Computed values

crystal; symmetry; case; functional; remark; result
HfZr2TiO8; Cm; +1.5% biaxial strain in the (010) plane, other dimensions held; GGA-PBEsol; -; "strain energy E_s 7.263 meV/atom; half-trace of the in-plane stress tensor (compression negative) 5.931 GPa"
GeSi3O8; C2/m; +1.5% biaxial strain parallel to (010); rigid-ion Morse (force field); -; "strain energy E_s 4.706 meV/atom; half-trace of the in-plane stress tensor (compression negative) 5.590 GPa"
Sn6Mn6Hf; P6/mmm; -0.75% [0001] uniaxial strain; PET-OMat-S (machine-learned potential); -; "strain energy E_s 0.620 meV/atom; longitudinal stress in uniaxial tension (+) or compression (−) -1.526 GPa"
VHf2Se6; -; two-dimensional crystal, biaxial strain ε_∥ = +2.4%; MACE-MPA-0 (machine-learned potential); -; "strain energy E_s 8.579 meV/atom; mean in-plane stress (σ_xx + σ_yy)/2 (negative in compression) 1.397 N/m"
InN; F-43m; -3% (001) biaxial strain, out-of-plane dimension fixed; LDA; -; "strain energy E_s 29.52 meV/atom; half-trace of the in-plane stress tensor (compression negative) -10.67 GPa"
NiAl3; R-3m; +1.5% uniaxial strain along [0001]; EAM (force field); -; "strain energy E_s 1.392 meV/atom; longitudinal stress in uniaxial tension (+) or compression (−) 2.040 GPa"
ScGe2SbTe5; P3m1; -1.6% biaxial strain in the (0001) plane; B3LYP; doubtful: it includes the strain energy of another functional's geometry; strain energy E_s 8.938 meV/atom
wurtzite GaP; -; shear strain of +3.6% between the [11-20] and [0001] directions; PET-MAD-S 1.6 (machine-learned potential); -; "strain energy E_s 3.497 meV/atom; stress in shear 1.537 GPa"
Sn3S5Se; P3m1; -3% uniaxial strain along [0001]; PBE+D3(BJ); -; "strain energy E_s 2.416 meV/atom; longitudinal stress in uniaxial tension (+) or compression (−) -0.981 GPa"
rutile (TiO2); -; +1% (001) biaxial strain, out-of-plane dimension fixed; GFN1-xTB (tight binding); -; "strain energy E_s 1.648 meV/atom; half-trace of the in-plane stress tensor (compression negative) 2.787 GPa"
Pb2RuNbO6; P4/mmm; -1% biaxial strain in the (001) plane; MACE-MPA-0 (machine-learned potential); -; "strain energy E_s 2.230 meV/atom; half-trace of the in-plane stress tensor (compression negative) -2.694 GPa"
Sn4SrBa3O12; Pmm2; +2.4% [100] uniaxial strain; MACE-MPA-0 (machine-learned potential); -; "strain energy E_s 5.106 meV/atom; longitudinal stress in uniaxial tension (+) or compression (−) 4.684 GPa"
Ti2SrBaO6; P4/mmm; -1.6% [110] uniaxial strain; CHGNet 0.3.0 (machine-learned potential); -; "strain energy E_s 2.257 meV/atom; longitudinal stress in uniaxial tension (+) or compression (−) -3.640 GPa"
TiHfPb2O6; Fm-3m; +0.75% biaxial strain parallel to (001); SevenNet-l3i5 (machine-learned potential); -; "strain energy E_s 1.469 meV/atom; half-trace of the in-plane stress tensor (compression negative) 2.311 GPa"
TiZrHfN3; P3m1; +1% (0001) biaxial strain, out-of-plane dimension fixed; PET-OMat-S (machine-learned potential); -; "strain energy E_s 3.789 meV/atom; half-trace of the in-plane stress tensor (compression negative) 5.322 GPa"
rutile SnO2; P42/mnm; -1% biaxial strain in the (001) plane; MACE-MPA-0 (machine-learned potential); -; "strain energy E_s 2.092 meV/atom; half-trace of the in-plane stress tensor (compression negative) -2.706 GPa"